[harmonic transition-state theory on rev-vdW-DF2] the reaction Hf(NH)F2* → Hf(NH)F* + F* on Hf/N-terminated HfN(100) (remark: this method missed its lab check on barriers): log10 of the forward rate coefficient in s⁻¹ at 200 °C = 2.6, log10 of the forward rate coefficient in s⁻¹ at 300 °C = 4.2, log10 of the forward rate coefficient in s⁻¹ at 400 °C = 5.4, log10 of the reverse rate coefficient in s⁻¹ per surface site at 300 °C, for unit coverages of the reacting species = 5.1
[HSE06-D3(BJ)//r2SCAN+rVV10] bare GaP(110) surface, etch step CF3I(g) → CF2 (on 1 Ga) + F (on 1 Ga) + I (on 1 P) (CF3I breaking its C-I bond), 1.25 nm^2 surface supercell (remark: not checked against measurements): adsorption energy of the unreacted molecule (negative = exothermic) = -0.75 eV, ΔE_rxn (separated reactants → product) = -0.45 eV